Calculated properties

## tetragonal Ag1 Cd2 In1 Se4 in I$\bar{4}$2m
r2SCAN results
theoretical minimum direct band gap: 0.667 eV

## triclinic O6 Ta1 V1 Zn1 in P1
HSE06 results
theoretical minimum direct band gap: 4.169 eV